A neutral N vacancy in a sheet of AlN (aluminum nitride) (32-atom cell, Al-rich) was studied in SevenNet-0 (machine-learned potential), where its E_f equals 2.78 eV.
Within optB88-vdW, a neutral O vacancy in rutile iridium oxide (24-atom cell, O-rich) is found to have an E_f of 3.95 eV.